Formula  Space group  Case  Method  Theoretical smallest direct gap [eV]
AsSbSTe₂  R3m  -  PBE0@PBE  0.982
Ga₄Al₂As₅Sb  Pm  -  GW (G0W0@PBEsol)  0.947
Zn3SSeTe  P3m1  -  DFT-PBEsol  0.253
Cs2HfI6  Fm-3m  +2% biaxial strain in the (110) plane  PBE0@PBE  3.963
SiGe  P6̄m2  -  DFT-PBEsol  0.468
BaCdSbF  P4/nmm  on the lattice of BaCdAsF  HSE06@PBE  0.925
InGaAlP3  P3m1  -  DFT-PBEsol  1.078
Bi₃SbS₆  -  nanosheet  DFT-HSE06  1.726